r²SCAN+D3(BJ)-ATM predicts that a neutral phosphorus vacancy (site 2 of 8) in ordered Ga0.125Al0.875P [#156] (48-atom cell) has a total magnetic moment per cell of 1 μB and a maximum local spin moment of 0.109 μB.
GGA-PBEsol predicts that platinum at the magnesium position in Mg2VO4 [#227] (1 in 8) (remark: doubtful) has a total magnetic moment per cell of 3.033 μB and a maximum local spin moment of 0.778 μB.
GGA-PBEsol predicts that a neutral gallium vacancy (site 2 of 3) in Ga2AlP3 [#115] (48-atom cell) (remark: doubtful) has a total magnetic moment per cell of 0.173 μB and a maximum local spin moment of 0.021 μB.
LDA gives gallium at the silicon position in Co3Al3Si [#166] (1 in 4) (remark: doubtful) a total magnetic moment per cell of 0.960 μB.
GGA-PBEsol predicts that Sb substituting for Zn in Zn2Ti3O8 [C2/m] (1 in 4) (remark: doubtful: the moment doesn't fit the electron count, so bands are partly filled on this k-mesh) has a total magnetic moment per cell of 0.875 μB and a maximum local spin moment of 0.269 μB.
r²SCAN+D3(BJ)-ATM gives ruthenium at the indium position (site 4 of 4) in In6P5As [#25] (1 in 12) (remark: doubtful: the moment doesn't fit the electron count, so bands are partly filled on this k-mesh) a total magnetic moment per cell of 0.889 μB and a maximum local spin moment of 0.426 μB.
SCAN+rVV10 gives a neutral indium vacancy (4-fold site) in In4SnO8 [#12] (26-atom cell) a total magnetic moment per cell of 3 μB and a maximum local spin moment of 0.739 μB.
GGA-PBEsol gives fluorine at the oxygen position (3-fold site) in grattarolaite (Fe3PO7) (7.14% F) (remark: not the ground state) a total magnetic moment per cell of 29 μB and a maximum local spin moment of 3.668 μB.
optPBE-vdW gives bromine at the oxygen position (site 1 of 3) in a sheet of AsO2 (1 in 16) a total magnetic moment per cell of 1 μB and a maximum local spin moment of 0.366 μB.
r²SCAN gives a neutral antimony antisite on the gallium site (site 3 of 5) in ordered Ga0.625Al0.375Sb [#8] (48-atom cell) (remark: doubtful) a total magnetic moment per cell of 0.179 μB and a maximum local spin moment of 0.020 μB.
LDA gives a neutral H interstitial in KAg3CdC6N6 [P312] (34-atom cell) a total magnetic moment per cell of 1.001 μB and a maximum local spin moment of 0.297 μB.
LDA predicts that gallium at the niobium position in rhombohedral KNbO3 (1 in 9) (remark: doubtful: the moment doesn't fit the electron count, so bands are partly filled on this k-mesh) has a total magnetic moment per cell of 1.838 μB and a maximum local spin moment of 0.081 μB.
SCAN+rVV10 gives a neutral silver vacancy in Ag2CrGaF8 [#65] (24-atom cell) a total magnetic moment per cell of 5 μB and a maximum local spin moment of 2.734 μB.
rVV10 gives Te substituting for Ga in GaS [R-3m] (1 in 14) a total magnetic moment per cell of 1 μB and a maximum local spin moment of 0.276 μB.
LDA gives mercury at the thallium position in NaTl2AlF6 [#225] (1 in 8) a total magnetic moment per cell of 0.997 μB and a maximum local spin moment of 0.476 μB.
r²SCAN predicts that tin at the aluminum position (next to 1 As and 3 P) in Al5P2As2Sb [#8] (1 in 15) (remark: doubtful) has a total magnetic moment per cell of 0.251 μB and a maximum local spin moment of 0.043 μB.
GGA-PBEsol predicts that lutetium at the lead position in beta-PbO2 [#136] (12.5% Lu) (remark: doubtful) has a total magnetic moment per cell of 0.373 μB and a maximum local spin moment of 0.094 μB.
LDA gives a neutral Cs interstitial in CsPbBiCl6 [P312] (27-atom cell) (remark: doubtful) a total magnetic moment per cell of 0.249 μB and a maximum local spin moment of 0.034 μB.
r²SCAN gives a neutral silver vacancy in Ag2PbMnCl6 [#148] (30-atom cell) a total magnetic moment per cell of 14 μB and a maximum local spin moment of 4.510 μB.
vdW-DF predicts that Zr substituting for Y (9-fold site) in Y2I3 [C2/m] (1 in 12) has a total magnetic moment per cell of 1 μB and a maximum local spin moment of 0.853 μB.
r²SCAN+D3(BJ) predicts that bismuth at the sulfur position (site 1 of 3) in orthorhombic Cu2ZnGeS4 (1 in 16) has a total magnetic moment per cell of 1 μB and a maximum local spin moment of 0.207 μB.
HSE gives ruthenium at the zinc position in Zn2SiO4-II (1 in 16) (remark: doubtful: a missing or small moment may come from starting with too little spin, or none) a total magnetic moment per cell of 2 μB.
r²SCAN+D3(BJ)-ATM predicts that Ti substituting for V in LuVO4 [Cmcm] (1 in 6) has a total magnetic moment per cell of 1 μB and a maximum local spin moment of 0.277 μB.
GGA-PBEsol predicts that a neutral magnesium vacancy (site 2 of 2) in Mg3Y2Si3N8 [#6] (32-atom cell) has a total magnetic moment per cell of 2 μB and a maximum local spin moment of 0.630 μB.
LDA predicts that a neutral bromine vacancy (site 2 of 2) in Ti2HgBr4 [#12] (28-atom cell) has a total magnetic moment per cell of 0.999 μB and a maximum local spin moment of 0.201 μB.
BEEF-vdW predicts that yttrium at the zirconium position in ZrS3 [#11] (1 in 8) has a total magnetic moment per cell of 0.988 μB and a maximum local spin moment of 0.072 μB.
GGA-PBEsol gives tellurium at the vanadium position in palmierite-type Sr3V2O8 (1 in 4) (remark: doubtful) a total magnetic moment per cell of 0.440 μB and a maximum local spin moment of 0.091 μB.
PBEsol+SOC predicts that nitrogen at the oxygen position in K3FeO2 [#92] (1 in 8) has a total magnetic moment per cell of 9.032 μB, a maximum local spin moment of 2.741 μB and a largest orbital moment magnitude on any atom of 0.030 μB.
GGA-PBEsol predicts that bismuth at the selenium position (next to 4 Zn) in HgZn3Se2Te2 [#156] (1 in 8) (remark: doubtful) has a total magnetic moment per cell of 0.455 μB and a maximum local spin moment of 0.056 μB.
r²SCAN predicts that Mg11MnB4N12 [#8] (close pair) has a total magnetic moment per cell of 8 μB and a maximum local spin moment of 3.902 μB.
PBEsol+U predicts that zinc at the gallium position in CuGaW2O8 [#15] (1 in 4) has a total magnetic moment per cell of 1 μB and a maximum local spin moment of 0.278 μB.
r²SCAN+D3(BJ) gives a neutral indium vacancy (site 1 of 5) in In5GaTeSe5 [#156] (36-atom cell) (remark: doubtful: the moment doesn't fit the electron count, so bands are partly filled on this k-mesh) a total magnetic moment per cell of 0.750 μB and a maximum local spin moment of 0.104 μB.